First-principles data

When CdAu3 in I4/mmm is calculated with r2SCAN, the solar absorptance of a flat surface is 18 %, the plasmonic quality factor −ε1/ε2 at 250 nm is 0.14, the reflectivity at 250 nm is 31 %, the light transmittance τv of a layer of thickness 10 nm under daylight illumination is 45 % and the polarization-dependent reflectance difference (250 nm) is 1 points.